Simulation summary

compound & space group & functional & formation energy from the elements [eV per atom] \\
\hline
Y2PdAu3Al4 & #115 & r²SCAN & -0.83 \\